{"formula": "CH3CH2CH3* dissociating to CH3CH2CH2* + H* on Al/Cu-terminated η2-CuAl(001) (b < c < a)", "xc": "optB88-vdW//rev-vdW-DF2", "remark": "the same calculation in rev-vdW-DF2 missed its lab check", "activation barrier from the adsorbed reactant [eV]": 1.42, "energy of the transition state relative to the gas-phase reactant [eV]": 1.04}
{"formula": "Cu3Sn (0 1 0) surface", "sg": "Pmmn", "case": "D0a structure, axes b < c < a, 17.1 Å slab, relaxed in the 1×1 cell, cut between atomic planes 2.14 Å apart, with Cu and Sn outermost on both sides", "xc": "DFT-r2SCAN", "work function [eV]": 4.62}
{"formula": "clean (0001) surface of ruthenium", "case": "band of the antisymmetric Ru-N stretch of NH bonded to three Ru (2 modes per cell) at the reacting site after the step NH2* → NH* + H* (earlier: NH2 is adsorbed alone), 1.0 nm² cell", "xc": "rev-vdW-DF2", "remark": "not checked against measurements; the product may have lower forms", "infrared intensity (per cell, field normal to the surface) [km/mol]": 0.0}
{"formula": "added La atom in a-Ru50Ti50", "case": "relaxed from the largest voids, mean over sites", "xc": "DFT-r2SCAN", "remark": "a learned potential made the glass", "Bader charge of La (at the easiest hop's saddle) [e]": 0.90, "Bader volume of La (at the easiest hop's saddle) [Å³]": 20.7, "magnetic moment of La (at the easiest hop's saddle) [μB]": 0, "distance from La to its nearest atom (at the easiest hop's saddle) [Å]": 2.64}
{"formula": "clean C54-TiSi2(001)", "case": "Cl atom (in Cl2Sn; bonded to Sn, and to Ti of the surface; one of 2 alike) of reacted SnCl4 (split into Cl2Sn (on Si and Ti) and 2 × Cl (on Ti)), coverage 0.64 per nm²", "xc": "r2SCAN ΔSCF on r2SCAN+rVV10 geometries", "remark": "not checked against measurements; the thin slab distorts; the surface is metastable, as it has a lower form; other products may be lower", "core-level Cl 2p3/2 binding-energy shift (relative to Cl bonded to Sn in gaseous SnCl4, after adding the adsorbate-free surface's work function) [eV]": -4.08, "initial-state part of the Cl 2p3/2 shift (relative to Cl bonded to Sn in gaseous SnCl4, after adding the adsorbate-free surface's work function) [eV]": -1.47, "final-state (screening) part of the Cl 2p3/2 shift (relative to Cl bonded to Sn in gaseous SnCl4, after adding the adsorbate-free surface's work function) [eV]": -2.61}
{"formula": "CHCCHCHCCH/Rh(100)", "xc": "optB88-vdW//rev-vdW-DF2", "remark": "the same calculation in rev-vdW-DF2 missed its lab check on binding energies", "harmonic free energy of adsorption at 10 Pa (200 °C) [eV]": -4.71, "harmonic free energy of adsorption at 10 Pa (300 °C) [eV]": -4.37, "harmonic free energy of adsorption at 10 Pa (400 °C) [eV]": -4.03}
{"formula": "six-coordinate site of α-AlF3(01-12)", "case": "reaction Al(OH)2* + F* → Al vacancy + AlF(OH)2(g) at a top Al atom (originally bonded to 6 F), 1.92 nm² cell", "xc": "RPBE//r2SCAN+rVV10", "remark": "not checked against measurements", "desorption energy of the etch product [eV]": 3.87}
{"formula": "polar orthorhombic HfO2 (space group 29) with a cation-site Ce fraction of 12.5%", "case": "(001) film at -2% biaxial strain, one quasi-random Hf28Ce4O64 cell, uniform polarization reversal with oxygen crossing the cation planes, through Pbcm", "xc": "r2SCAN+rVV10", "remark": "this method missed its lab check; real films switch at far lower fields", "intrinsic coercive field from the path's steepest slope (forward) [MV/cm]": 17.9, "intrinsic coercive field from the path's steepest slope (backward) [MV/cm]": 17.6}
{"formula": "bond-breaking step CH3CH2I* → CH3CHI* + hydrogen adatom on iridium (111) with a preadsorbed PF3 density of 2.9 nm⁻²", "case": "1.03 nm² cell", "xc": "RPBE//rev-vdW-DF2", "remark": "any barrier to entering the layer is left out; further bonds break past the saddle", "energy of the transition state relative to the gas-phase reactant [eV]": 1.22}
{"formula": "ZnO(10-10) (wurtzite), fluorinated, 11.9 F per square nanometre", "case": "O atom (bonded to Ru, and to Zn of the surface) of intact adsorbed RuO4, coverage 0.75 per nm²", "xc": "HSE06 ΔSCF on r2SCAN+rVV10 geometries", "remark": "not checked against measurements; the surface is metastable, as it has a lower form; less sure, as electrons probably drifted into a level that the hole pulls down", "core-level O 1s binding-energy shift (relative to O bonded to Ru in gaseous RuO4) [eV]": -0.89}
{"formula": "aqueous cleavage of the Si-O bond of Si-OH at a corner of the cage Si4O6, whose other corners bear H (a cluster model of SiO2) by HF", "case": "3 further explicit waters, etchant at 1 mol/L, associative path", "xc": "ωB97M-V/SMD//B3LYP-D4", "remark": "this method missed its lab check", "Gibbs energy of the product complex relative to the separated reactants (25 °C) [kJ/mol]": 26.5}
{"formula": "tetragonal P42/nmc HfO2 co-doped with Y on 3.12% of cation sites and H on 1.56% of anion sites", "case": "stress-free, one quasi-random Hf31YO63H cell", "xc": "DFT-HSE06", "remark": "not checked against measurements; the tetragonal cell is distorted, and is tetragonal only on average", "mean optical permittivity": 4.39}